Calculated properties

ordered Cd0.125Zn0.875O (Amm2, no. 38) was studied in PBEsol, where its me* equals 0.08 m_e.

Within PBEsol, ScAlIn2O6 (R3, no. 146) is found to have a me* of 0.32 m_e.

Within LDA, chalcopyrite magnesium silicon diphosphide (I-42d, no. 122) (+3% (001) biaxial strain) is found to have a me* of 0.36 m_e.

Within PBEsol, ordered In0.5Al1.5O3 (R3, no. 146) is found to have a me* of 0.35 m_e.